Fe₄Ca₂Ba₂O₉ [P4/mmm] by r²SCAN => heat of formation -2.31 eV per atom